DFT results

Crystal  Space group  System  Method  Remark  Formation energy [eV]
Ni₃AuIn₂  P6̄m2  neutral indium on the nickel site (In_Ni), supercell size: 36 atoms, reference: pure elements  r2SCAN+rVV10  -  0.45
Ba₂Au₂Al₆Si₃  I4mm  neutral silicon vacancy (V_Si) (site 2 of 3), supercell size: 26 atoms, reference: pure elements  DFT-PBEsol  -  1.02
kapellasite (H₆Cu₃ZnO₆Cl₂)  -  neutral oxygen vacancy (V_O), supercell size: 36 atoms, reference: pure elements  DFT-r2SCAN  -  3.38
Nb₃WV₂C₆  Pm  neutral vanadium vacancy (Vac_V) (site 1 of 2), supercell size: 24 atoms, reference: pure elements  DFT-HSE06  doubtful: it includes the strain energy of another functional's geometry  4.72
HfTaC₂  R3̄m  neutral tantalum on the hafnium site (Ta_Hf), supercell size: 28 atoms, reference: pure elements  PET-OMat-S (machine-learned potential)  -  0.92
MoSeTe  P3̄m1  neutral tellurium on the selenium site (Te_Se) (site 1 of 2), supercell size: 36 atoms, reference: pure elements  r2SCAN+rVV10  -  0.61
Sc₅Ga₂Sn  Fmmm  neutral tin vacancy (V_Sn), supercell size: 32 atoms, reference: pure elements  MACE-MPA-0 (machine-learned potential)  -  3.50
Ga₆P₃As₂Sb  Cm  neutral gallium vacancy (V_Ga) (site 5 of 6), supercell size: 36 atoms, reference: pure elements  DFT-PBEsol  doubtful  2.65
Ba₄La₃YTe₈  R3̄m  neutral tellurium vacancy (V_Te) (next to 3 Ba and 3 La), supercell size: 32 atoms, reference: pure elements  DFT-r2SCAN  -  4.62
Mo₈P₅  Pm  neutral molybdenum vacancy (V_Mo) (site 3 of 8), 26-atom supercell, Mo-rich conditions  r2SCAN+SOC  doubtful: it includes the strain energy of another functional's geometry  1.62
Sc8As4S3  C2/m  neutral As-on-S antisite (site 1 of 2), 30-atom cell, from the pure elements  DFT-PBEsol  -  1.30
SnSi5C6  P-4m2  neutral H interstitial, 48-atom cell, from the pure elements  DFT (LDA)  doubtful: it includes the strain energy of another functional's geometry  1.68
MoNiB₂  P2₁/m  neutral nickel vacancy (V_Ni), supercell size: 32 atoms, reference: pure elements  DFT (LDA)  doubtful: it includes the strain energy of another functional's geometry  2.09
ordered SnS₁.₆Se₀.₄  P3̄m1  neutral selenium on the sulfur site (Se_S) (site 1 of 4), supercell size: 45 atoms, reference: pure elements  HSE06+D3(BJ)  doubtful: it includes the strain energy of another functional's geometry  0.23
Mg₃Cd₂Zn₂O₇  Cm  neutral cadmium on the zinc site (Cd_Zn) (site 2 of 2), supercell size: 42 atoms, reference: pure elements  DFT-HSE06  doubtful: it includes the strain energy of another functional's geometry  1.21
PdAg₃  Pmmn  neutral palladium on the silver site (Pd_Ag) (site 2 of 2), 32-atom supercell, Pd-rich conditions  DFT-r2SCAN  -  -0.14
HfTiSb  P4/nmm  neutral hafnium on the antimony site (Hf_Sb), supercell size: 24 atoms, reference: pure elements  DFT-r2SCAN  -  3.80
ZrNi₂Zn₃  P6/mmm  neutral zirconium vacancy (V_Zr), supercell size: 36 atoms, reference: pure elements  MS-B86bl  doubtful: it includes the strain energy of another functional's geometry  4.46
Ti₅Ru₄Ga  P4/mmm  neutral ruthenium vacancy (V_Ru) (site 1 of 2), supercell size: 40 atoms, reference: pure elements  DFT-HSE06  doubtful: it includes the strain energy of another functional's geometry  3.12
In₆P₂As₃Sb  P1  neutral phosphorus vacancy (V_P) (site 2 of 2), supercell size: 24 atoms, reference: pure elements  r2SCAN+D3(BJ)  -  2.60
CuBiMo₂O₈  P1  neutral bismuth on the molybdenum site (Bi_Mo) (5-fold site), supercell size: 36 atoms, reference: pure elements  optPBE-vdW  doubtful: it includes the strain energy of another functional's geometry  5.07
In₂SbBi  P4̄m2  neutral antimony on the indium site (Sb_In), supercell size: 32 atoms, reference: pure elements  DFT-PBEsol  -  1.15
Ta₂W₃C₅  P6̄m2  neutral tantalum vacancy (V_Ta), supercell size: 40 atoms, reference: pure elements  DFT-HSE06  doubtful: it includes the strain energy of another functional's geometry  4.93
SrPd₂Bi₂  P1̄  neutral palladium vacancy (V_Pd) (9-fold site), supercell size: 30 atoms, reference: pure elements  PET-OMAD-S (machine-learned potential)  -  0.80
MgFe₂  Fd3̄m  neutral iron vacancy (V_Fe), 24-atom supercell, Mg-rich conditions  DFT-HSE06  doubtful: it includes the strain energy of another functional's geometry  1.29
Ga₅Al₂As₆Sb  R3m  neutral gallium vacancy (V_Ga) (site 4 of 5), supercell size: 42 atoms, reference: pure elements  DFT-HSE06  doubtful: it includes the strain energy of another functional's geometry  3.98
Mg₄ZrNb₃N₈  R3̄m  neutral niobium vacancy (V_Nb), supercell size: 32 atoms, reference: pure elements  DFT-HSE06  doubtful: it includes the strain energy of another functional's geometry  4.40
WPd₆In  P4/mmm  neutral palladium vacancy (V_Pd) (next to 2 In, 8 Pd and 2 W), supercell size: 32 atoms, reference: pure elements  DFT-r2SCAN  -  1.82
K₇TaAs₄  Pmn2₁  neutral potassium vacancy (V_K) (16-fold site), supercell size: 24 atoms, reference: pure elements  BEEF-vdW  doubtful: it includes the strain energy of another functional's geometry  0.72
In₄Sb₃Se  I4̄2m  neutral indium on the selenium site (In_Se), supercell size: 32 atoms, reference: pure elements  SevenNet-0 (machine-learned potential)  -  1.41
Mg₇Ga₄  P6̄m2  neutral interstitial magnesium (Mgᵢ), 33-atom supercell, Mg-rich conditions  r2SCAN+SOC  doubtful: it includes the strain energy of another functional's geometry  0.64
Ba5InAl5  P-6m2  neutral H interstitial, 33-atom cell, from the pure elements  PET-OMat-S (machine-learned potential)  -  -0.43